DFT results

When BH* → B* + H* on Ru(101̄1) is calculated with RPBE//rev-vdW-DF2, the Ea from the adsorbed reactant is 0.18 eV.